{"formula": "monoclinic HgAg2GeS3Te", "sg": "No. 8", "case": "(010)-oriented surface, 4.0 Å thick layer", "xc": "r2SCAN+D3(BJ)", "specific surface energy [J m⁻²]": 0.50}
{"formula": "hexagonal CrSi2", "case": "Si-site Nb (NbSi), substitution level 1/18", "xc": "r2SCAN meta-GGA", "energy of substitution [eV]": 2.32}
{"formula": "Cs2TaF2Br4", "sg": "C2/m", "case": "(110) surface, 12.2 Å film", "xc": "SevenNet-0 (machine-learned potential)", "specific surface energy [J m⁻²]": 0.03}
{"formula": "orthorhombic CrB4", "sg": "No. 58", "case": "(001)-oriented surface, 7.1 Å thick layer", "xc": "GGA-PBEsol", "average DOS within approximately ±0.2 eV of the Fermi level [states/eV per atom]": 0.359, "spin polarization ratio near the Fermi energy [%]": -7.97, "maximum site-projected spin moment [μB]": 0.693}
{"formula": "tetragonal ZnCu4Ca2Ge3", "sg": "No. 115", "case": "Zn-site Ga (GaZn), substitution level 1/4", "xc": "PET-OMAD-S (machine-learned potential)", "energy of substitution [eV]": -0.32}
{"formula": "monoclinic Al9Nb2Ta", "sg": "No. 12", "case": "(100)-oriented surface, 12.8 Å thick layer", "xc": "TASK", "average DOS within approximately ±0.2 eV of the Fermi level [states/eV per atom]": 0.550}
{"formula": "Cu3N", "sg": "Pm-3m", "case": "P substituting for Cu, 1 in 24", "xc": "r2SCAN meta-GGA", "lattice parameter a [Å]": 3.796, "average of the 2 shortest interatomic distances from the doping site [Å]": 2.025, "ΔV_atom/V_atom [%]": 0.568}
{"formula": "trigonal HfB2", "sg": "No. 164", "xc": "AM05", "average DOS within approximately ±0.4 eV of the Fermi level [states/eV per atom]": 0.090}
{"formula": "famatinite-type Cu3AsSe4", "case": "Se-site Bi (BiSe), substitution level 1/16", "xc": "HSE06 hybrid DFT", "average DOS within approximately ±0.4 eV of the Fermi level [states/eV per atom]": 0.199}
{"formula": "tetragonal Mn4Cr3", "sg": "No. 139", "case": "(101)-oriented surface, 8.2 Å thick layer", "xc": "HSEsol", "average DOS within approximately ±0.2 eV of the Fermi level [states/eV per atom]": 0.679}
{"formula": "orthorhombic Ti4Pb3SrO12", "sg": "No. 38", "case": "neutral O self-interstitial (O(i)), relative to the pure elements, supercell of 40 atoms", "xc": "AM05", "remark": "doubtful: it includes the strain energy of another functional's geometry", "E_form [eV]": 1.31}
{"formula": "monoclinic Ta2Ca2O7", "sg": "No. 12", "case": "(110)-oriented surface, 16.3 Å thick layer", "xc": "PET-MAD-S 1.6 (machine-learned potential)", "specific surface energy [J m⁻²]": 0.89}
{"formula": "SnAt2", "sg": "P63mc", "case": "sheet, 2 layers", "xc": "LDA (VWN)", "calculated minimum direct band gap [eV]": 1.419}
{"formula": "tetragonal SnPd4Ba2Sb3", "sg": "No. 115", "case": "neutral missing Sb atom (VSb) (4-fold site), relative to the pure elements, supercell of 30 atoms", "xc": "rev-vdW-DF2", "remark": "doubtful: it includes the strain energy of another functional's geometry", "E_form [eV]": 1.60}
{"formula": "ThOs2", "sg": "Fd-3m", "case": "neutral Os vacancy, 24-atom cell", "xc": "vdW-DF-cx", "average DOS within approximately ±0.4 eV of the Fermi level [states/eV per atom]": 1.036}
{"formula": "cubic Nb3Ti", "sg": "No. 225", "case": "(110)-oriented surface, 18.4 Å thick layer", "xc": "r2SCAN meta-GGA", "work function Φ [eV]": 4.56}
{"formula": "CsCl-type InPd", "case": "Pd-site Fe (FePd), substitution level 1/16", "xc": "r2SCAN meta-GGA", "remark": "doubtful", "total magnetization of the cell [μB]": 2.241}
{"formula": "hexagonal MoTiS2Te2", "sg": "No. 187", "case": "Mo-site Sc (ScMo), substitution level 1/4", "xc": "vdW-DF-cx", "remark": "doubtful: it includes the strain energy of another functional's geometry", "energy of substitution [eV]": -1.47}
{"formula": "rhombohedral PtNa2I6", "sg": "No. 148", "xc": "rev-vdW-DF2", "V/N [Å^3/atom]": 35.1}
{"formula": "rhombohedral Al2Ti5CN2", "sg": "No. 166", "case": "Ti-site Zr (ZrTi) (next to 6 N), substitution level 1/20", "xc": "r2SCAN meta-GGA", "energy of substitution [eV]": 0.49}
{"formula": "trigonal MnYCsBr6", "sg": "No. 149", "case": "(11-20)-oriented surface, 7.0 Å thick layer", "xc": "HSE06 hybrid DFT", "average nearest-neighbor distance [Å]": 2.683, "film thickness (nucleus to nucleus) [Å]": 8.611, "shortest interatomic contact [Å]": 2.500}
{"formula": "monoclinic CdMgSe2", "sg": "No. 8", "case": "(010)-oriented surface, 8.5 Å thick layer", "xc": "GGA-PBEsol", "VBM depth below vacuum [eV]": 6.05}
{"formula": "trigonal Zn2YbAs2", "sg": "No. 164", "case": "(11-20)-oriented surface, 4.1 Å thick layer", "xc": "r2SCAN meta-GGA", "remark": "doubtful", "VBM depth below vacuum [eV]": 3.64}
{"formula": "Sr3Au2In7", "sg": "C2/m", "case": "(100) surface, 10.0 Å film", "xc": "r2SCAN meta-GGA", "specific surface energy [J m⁻²]": 0.60}
{"formula": "D022 Al3V", "case": "Al-site Sc (Sc(Al)) (site 1 of 2), substitution level 1/27", "xc": "DFT-LDA", "remark": "doubtful: the average over energy may be far from the value at the Fermi level itself, and can even change the other way", "average DOS within approximately ±0.4 eV of the Fermi level [states/eV per atom]": 0.382}
{"formula": "cubic Co23B6", "sg": "No. 225", "case": "Co-site Al (AlCo) (next to 12 Co), substitution level 1/23", "xc": "GGA-PBEsol", "average DOS within approximately ±0.4 eV of the Fermi level [states/eV per atom]": 1.069, "spin polarization ratio near the Fermi energy [%]": -53.38, "total magnetization of the cell [μB]": 25.01, "maximum site-projected spin moment [μB]": 1.942}
{"formula": "monoclinic Mg2Cd2STe3", "sg": "No. 8", "xc": "r2SCAN meta-GGA", "V/N [Å^3/atom]": 31.6}
{"formula": "cubic AuBa2P", "sg": "No. 225", "case": "(110)-oriented surface, 11.0 Å thick layer", "xc": "DFT-LDA", "remark": "doubtful: it includes the strain energy of another functional's geometry", "specific surface energy [J m⁻²]": 0.62}
{"formula": "tetragonal Ge2Si3", "sg": "No. 119", "case": "neutral missing Si atom (VSi) (site 2 of 3), supercell size: 30 atoms", "xc": "HSE06 hybrid DFT", "calculated ε(lowest unoccupied) − ε(highest occupied) [eV]": 0.000}
{"formula": "rhombohedral Y8SiBi3Te4", "sg": "No. 166", "case": "neutral missing Te atom (VTe) (site 1 of 2), supercell size: 32 atoms", "xc": "GGA-PBEsol", "average DOS within approximately ±0.4 eV of the Fermi level [states/eV per atom]": 0.449}
{"formula": "hexagonal Nb4B2SnAs", "sg": "No. 187", "case": "Nb-site vanadium (site 1 of 2), substitution level 1/16", "xc": "r2SCAN+SOC", "average DOS within approximately ±0.4 eV of the Fermi level [states/eV per atom]": 0.348}
{"formula": "L12 Pt3Mn", "case": "Pt-site Pd (PdPt), substitution level 1/24", "xc": "r2SCAN meta-GGA", "remark": "doubtful: it includes the strain energy of another functional's geometry", "energy of substitution [eV]": 0.20}